Simulation summary

Calculations on RbTaF3 [Pm-3m] ((001)-plane biaxial strain: -2.25%, cell clamped out of plane) with DFT-HSE06 yield a lowest optical phonon at the zone centre (negative if imaginary) of 77.63 cm⁻¹. With DFT-PBEsol, we obtain for ScPt6Al [P4/mmm] a lowest optical phonon at the zone centre (negative if imaginary) of 83.65 cm⁻¹, a resistivity from phonons at 300 K (in the basal plane) of 19.35 μΩ cm, a resistivity from phonons at 300 K (along c) of 21.58 μΩ cm, an electron-phonon coupling constant λ of 0.335 and an electrons' mean free path at 300 K of 6.077 nm. With DFT-r2SCAN, we obtain for Y2GeO5 [Cmc21] (+2% biaxial strain in the (001) plane) a lowest optical phonon at the zone centre (negative if imaginary) of 86.72 cm⁻¹, a mean electronic relative permittivity of 3.692 and a long-wavelength refractive index (mean over directions) of 1.921. In the lab, unstrained Y2GeO5 (phase not stated) shows a refractive index of 1.848. With DFT-HSE06, we obtain for Ti2GaN [R-3m] (at 5 GPa) a lowest optical phonon at the zone centre (negative if imaginary) of 140.9 cm⁻¹. Calculations on SrLi2SiTe4 [I-42m] (ε_biax = +1.6% in the (001) plane) with DFT-r2SCAN yield a lowest optical phonon at the zone centre (negative if imaginary) of 52.95 cm⁻¹. With MACE-MPA-0 (machine-learned potential), we obtain for Gd3ScN [Pm-3m] a lowest optical phonon at the zone centre (negative if imaginary) of 84.46 cm⁻¹. With BEEF-vdW, we obtain for NbAg4 [I4/m] (ε_biax = -3% in the (001) plane) a lowest optical phonon at the zone centre (negative if imaginary) of 110.3 cm⁻¹. Calculations on AsGa2Al2N5 [R3m] (on the lattice of InGa2Al2N5) with SevenNet-l3i5 (machine-learned potential) yield a lowest optical phonon at the zone centre (negative if imaginary) of 37.33 cm⁻¹. With DFT-r2SCAN, we obtain for spinel CuGa2O4 [Fd-3m] a lowest optical phonon at the zone centre (negative if imaginary) of -1435 cm⁻¹. With vdW-DF-cx, we obtain for Ca2CuO3 [Immm] a lowest optical phonon at the zone centre (negative if imaginary) of 157.0 cm⁻¹. Calculations on Zn2BiSbO6 [R-3] with PBEsol+U+D3(BJ) yield a lowest optical phonon at the zone centre (negative if imaginary) of 55.10 cm⁻¹, a mean electronic relative permittivity of 5.107, a long-wavelength refractive index (mean over directions) of 2.260 and a birefringence (extraordinary less ordinary index) of 0.108. Calculations on MgYCu2 [P63/mmc] with PET-OMat-S (machine-learned potential) yield a lowest optical phonon at the zone centre (negative if imaginary) of 77.13 cm⁻¹. With rev-vdW-DF2, we obtain for TiPtS2Se2 [P-3m1] a lowest optical phonon at the zone centre (negative if imaginary) of 38.14 cm⁻¹. Calculations on CaAl2Ge2O8 [P-3] with DFT-r2SCAN yield a lowest optical phonon at the zone centre (negative if imaginary) of 97.55 cm⁻¹, a mean lattice thermal conductivity at 300 K of 6.445 W/(m K), a lattice thermal conductivity across the c axis at 300 K of 7.227 W/(m K), a lattice thermal conductivity along the c axis at 300 K of 4.881 W/(m K) and a mean lattice thermal conductivity at 300 K with a single isotope of each element of 6.501 W/(m K). With AM05, we obtain for KRuF6 [R-3] (remark: doubtful: it relaxed to a cell whose proportions differ from the given one's by over 8%) a lowest optical phonon at the zone centre (negative if imaginary) of 61.40 cm⁻¹. Calculations on In3GaAs4 [P-4m2] with DFT-PBEsol yield a lowest optical phonon at the zone centre (negative if imaginary) of 45.02 cm⁻¹. With DFT-PBEsol, we obtain for Y3RuNi2 [P4/mmm] a lowest optical phonon at the zone centre (negative if imaginary) of 67.82 cm⁻¹, a resistivity from phonons at 300 K (in the basal plane) of 14.33 μΩ cm, a resistivity from phonons at 300 K (along c) of 7.991 μΩ cm, an electron-phonon coupling constant λ of 0.189 and an electrons' mean free path at 300 K of 12.60 nm. Calculations on SnSiS2Se2 [C2] with DFT-r2SCAN yield a lowest optical phonon at the zone centre (negative if imaginary) of 56.14 cm⁻¹, a mean lattice thermal conductivity at 300 K of 3.615 W/(m K) and a mean lattice thermal conductivity at 300 K with a single isotope of each element of 3.698 W/(m K). Calculations on Pb5Sn3Se8 [R-3m] (cell parameters taken from Cd5Sn3Se8) with DFT-r2SCAN yield a lowest optical phonon at the zone centre (negative if imaginary) of 33.81 cm⁻¹. Calculations on SrTiP2O8 [C2/m] with DFT-r2SCAN yield a lowest optical phonon at the zone centre (negative if imaginary) of 30.66 cm⁻¹. With PET-OMat-S (machine-learned potential), we obtain for MgCd2Zn2S5 [Imm2] (+1% biaxial strain in the (001) plane) a lowest optical phonon at the zone centre (negative if imaginary) of 45.57 cm⁻¹. Calculations on Mg2Zn4Se3Te3 [P3m1] with PET-OMAD-S (machine-learned potential) yield a lowest optical phonon at the zone centre (negative if imaginary) of 20.68 cm⁻¹, a mean lattice thermal conductivity at 300 K of 5.342 W/(m K), a lattice thermal conductivity across the c axis at 300 K of 5.818 W/(m K), a lattice thermal conductivity along the c axis at 300 K of 4.390 W/(m K) and a mean lattice thermal conductivity at 300 K with a single isotope of each element of 5.494 W/(m K). Calculations on Mg3SnTe4 [P4/mmm] with DFT-PBEsol yield a lowest optical phonon at the zone centre (negative if imaginary) of 36.68 cm⁻¹. With DFT-r2SCAN, we obtain for InGa3AlSb5 [R3m] a lowest optical phonon at the zone centre (negative if imaginary) of 30.79 cm⁻¹.